Calculated properties

Br6 Cd2 H6 S1 Se1 in No. 1 | r2SCAN+D3(BJ) (remark: doubtful: it includes the strain energy of another functional's geometry) | formation energy from the elements: -0.59 eV atom⁻¹
K1 Pr1 Te2 in No. 166 | HSEsol | magnetic moment: 0.50 μ_B/atom